| formula | symmetry | functional | D(EF) with spin-orbit interaction [per eV per atom] |
|---|---|---|---|
| AlAu12Cu3 | P4/mmm | r²SCAN | 0.32 |